Computed values

zirconium oxide in Pbcn / DFT (PBEsol) / lattice constant a: 4.859 Å / lattice constant b: 5.827 Å / lattice constant c: 16.07 Å / density: 5.397 g/cm³ / mean distance to the nearest neighbour: 2.076 Å; vs observed: ZrO2 (baddeleyite, P21/c): density = 5.826 g/cm³
ordered Ta₀.₅Nb₀.₅Se₄ in P422 / DFT (PBE) / volume: 23.2 Å³/atom
TiGeSi in F222, ε_[100] = +3%, uniaxial / DFT (PBEsol) / lattice constant a: 5.028 Å / lattice constant b: 8.350 Å / lattice constant c: 8.565 Å / density: 5.489 g/cm³ / mean distance to the nearest neighbour: 2.576 Å / shortest distance from Si to its first shell of neighbours: 2.575 Å
FeMn in Pm3̄m, P = 10 GPa / DFT (PBEsol) (remark: doubtful) / largest spin moment on one atom: 1.723 μB